Calculated properties

r²SCAN+rVV10 run on Sr5P4 (Cmce), at 600 K finished: frequency below which heat is carried in 100 nm grains (50%) = 44 cm-1, frequency below which heat is carried in 100 nm grains (90%) = 132 cm-1
r2SCAN run on double perovskite Eu2HoTaO6, calculated at 600 K finished: frequency below which heat is carried in 100 nm grains (50%) = 60 cm-1, frequency below which heat is carried in 100 nm grains (90%) = 255 cm-1